First-principles data

ordered Sr0.25Ba0.75S (No. 166) | PBEsol | hole mass (harmonic mean over directions) 0.546 m_e | shear modulus (Hill average) 27.49 GPa | Young's modulus (Hill average) 69.22 GPa | elastic constant C11 81.60 GPa | elastic constant C12 26.46 GPa
ordered Cd0.2Zn0.8S0.6Te0.4 (No. 160) | PBEsol+U | hole mass (harmonic mean over directions) 0.239 m_e